B₂LaMo₂N (#139) by GGA-PBEsol => lowest zone-center optical phonon frequency (negative if imaginary) 122.4 cm⁻¹
ZrGe2O6 (P-31m) by GGA-PBEsol => lowest zone-center optical phonon frequency (negative if imaginary) 172.3 cm⁻¹, average high-frequency dielectric constant 4.712, lattice thermal conductivity (κxx + κyy + κzz)/3 at 300 K 16.59 W/m·K, κ_lat ⊥ c at 300 K 17.18 W/m·K, lattice thermal conductivity in the c direction at 300 K 15.42 W/m·K, mean phonon thermal conductivity κph at 300 K, excluding phonon-isotope scattering 16.98 W/m·K
CSiSn₂ (#156), [0001] axis strained uniaxially by +1% by LDA => lowest zone-center optical phonon frequency (negative if imaginary) 63.34 cm⁻¹
HfRuIrAl (F-43m), +1% uniaxial strain along [111] by r²SCAN => lowest zone-center optical phonon frequency (negative if imaginary) 170.8 cm⁻¹
Al4NP2As (Pm) by GGA-PBEsol => lowest zone-center optical phonon frequency (negative if imaginary) 76.77 cm⁻¹
Mg₄S₃Se₂Sn (#44) by PET-OMAD-S (machine-learned potential) => lowest zone-center optical phonon frequency (negative if imaginary) 71.82 cm⁻¹
eta-AuSn₄ (#68), [100] axis strained uniaxially by -0.8% by GGA-PBEsol => lowest zone-center optical phonon frequency (negative if imaginary) 32.01 cm⁻¹
B1 zirconium(III) nitride, shear strain of +4.5% between the [001] and [110] directions by GGA-PBEsol => lowest zone-center optical phonon frequency (negative if imaginary) 495.5 cm⁻¹